First-principles data

With HSE06, we obtain for a pair made of a chlorine-on-oxygen substitution and a gallium-on-zirconium substitution in m-O2Zr (charge +1, spin 1/2, on the O site with 3 Zr at a mean 2.09 Å, about C1 symmetry, nucleus: Zr with 7 O at 2.05 to 2.30 Å, 2.05 Å from the atom with the most spin) (remark: this charge is never the stable one; the isotropic part lacks core polarization) a ⁹¹Zr anisotropic hyperfine coupling constant b (A∥ = a + 2b) of -0.67 MHz.